formula	space group	theory	result
SrLaAuIn	F$\bar{4}$3m	PET-MAD-S 1.6 (machine-learned potential)	shear modulus (Hill average) 18.61 GPa; Young's modulus (Hill average) 49.72 GPa; elastic constant C11 67.50 GPa; elastic constant C12 41.90 GPa; elastic constant C44 23.92 GPa; Poisson's ratio (Hill average) 0.336
SnHfO$_{3}$	R3m	PET-MAD-S 1.6+D3(BJ) (machine-learned potential)	shear modulus (Hill average) 53.44 GPa; Young's modulus (Hill average) 141.2 GPa; elastic constant C11 247.0 GPa; elastic constant C12 129.1 GPa; elastic constant C13 84.60 GPa; elastic constant C33 153.0 GPa
Cd$_{4}$Zn$_{2}$Se$_{3}$STe$_{2}$	C2	Stillinger-Weber (force field)	shear modulus (Hill average) 28.26 GPa; Young's modulus (Hill average) 72.69 GPa; highest zone-centre vibration of the computed cell 400.0 cm⁻¹; energy of mixing from Cd2ZnS2Te and Cd2ZnSe2Te in the Imm2 structure -0.841 meV/atom; Poisson's ratio (Hill average) 0.286; longitudinal speed of sound in a polycrystal 4.108 km/s
TaTiVN3	P3	PET-OMat-S (machine-learned potential)	shear modulus (Hill average) 144.5 GPa; Young's modulus (Hill average) 367.9 GPa; elastic constant C11 448.1 GPa; elastic constant C12 208.0 GPa; elastic constant C13 134.2 GPa; elastic constant C33 583.2 GPa